{"formula": "vitreous Sc2O3", "case": "reaction Sc-O + HF → Sc-F + H-O of one molecule with one Sc-O bond, product, typical 2.04 Å bond, attacked Sc [5 O], leaving O [4 Sc, 88°, 89° and 134° to the bond]", "xc": "r²SCAN+rVV10", "remark": "a learned potential made the glass; other bonds change too; the molecule falls apart with no barrier; the attacked bond doesn't fully break", "distance of the departing oxygen atom from the attacked scandium atom [Å]": 2.36, "Sc(attacked)–F(molecule) distance [Å]": 2.08, "d(F_molecule–H_transferred) [Å]": 2.92, "O(leaving)–H(transferred) distance [Å]": 0.99}